Formula, Space group, Case, Functional, Density of states within about 0.4 eV of the Fermi level [states/eV per atom]
trigonal Ba6Pt2Au, "P-31m, #162", "Y replacing Ba (Y_Ba), 1 in 18", vdW-DF-cx, 0.575
orthorhombic Ti17Sn, "Pmmm, #47", middle pair, HSEsol, 0.634
Ge7Si4C, Cm, "neutral Si vacancy (site 3 of 4), 36-atom cell", r²SCAN+SOC, 0.143
tetragonal La14AlSn, "P4/mmm, #123", "neutral He at an interstitial site (He_i), 32-atom cell", PBEsol, 1.265
trigonal Nb2W4C3N3, "P3m1, #156", "Ta replacing Nb (Ta_Nb) (next to 6 C), 16.7% Ta", TPSS, 0.267
monoclinic Ag5Al3, "C2/m, #12", "neutral Ag-site vacancy (V_Ag) (site 1 of 3), 24-atom cell", HSE06, 0.217
tetragonal Ni3S4, "I41/amd, #141", -, LAK, 0.573
orthorhombic Ba2MgAg3Sn4, "C222, #21", "As replacing Sn (As_Sn) (site 1 of 3), 1 in 12", HSE12, 0.332